formula  space group  method  volume [A^3/atom]
Cu3 Ga1 Pd4  I4/mmm, tetragonal  PBEsol  13.3